DFT results

| Compound | Space group | Theory | Result | observed |
|---|---|---|---|---|
| HgAu2O4C | P1 | r2SCAN+rVV10 | density ρ 8.84 g cm⁻³; energy relative to competing phases 165 meV per atom; energy of cohesion 3.98 eV per atom | - |
| Sr4BaO5 | R-3m | r2SCAN+rVV10 | density ρ 5.36 g cm⁻³; energy relative to competing phases 6 meV per atom; energy of cohesion 5.42 eV per atom | - |
| SiN | P-3m1 | r2SCAN | density ρ 2.77 g cm⁻³; energy of cohesion 5.53 eV per atom | SiN (phase not stated): density 3.17 g/cm³ (silicocyanogen, (Si2N2)x) |
| Ta2Sc4C5 | P1 | r2SCAN | density ρ 6.84 g cm⁻³; energy of cohesion 7.15 eV per atom; N(EF) 0.36 per eV per atom | - |
| Al6Gd5LaO18 | P21/m | r2SCAN | density ρ 7.27 g cm⁻³; energy relative to competing phases 9 meV per atom; energy of cohesion 6.80 eV per atom | - |
| Zr2GeO6 | I41/a | r2SCAN | density ρ 5.98 g cm⁻³; energy relative to competing phases 16 meV per atom; energy of cohesion 6.69 eV per atom | - |
| WZr6EuO16 | P1 | r2SCAN | density ρ 6.49 g cm⁻³; energy relative to competing phases 73 meV per atom; energy of cohesion 7.19 eV per atom | - |
| CoCaAs2O7 | P21/c | r2SCAN+U | density ρ 4.16 g cm⁻³; energy relative to competing phases 11 meV per atom | - |